Computed values

[transition-state theory on rev-vdW-DF2//r²SCAN+rVV10] hydroxylated m-ZrO2(-111) slab carrying 4.5 bridging OH per nm², Mo(C6H6)2 adsorbed, surface cell area 1.33 nm², p = 10 Pa (remark: not checked against measurements; a structure isn't fully relaxed): log10 of the equilibrium site occupancy (fraction of sites) by the intact molecule at 250 °C, neglecting reactions = -6.2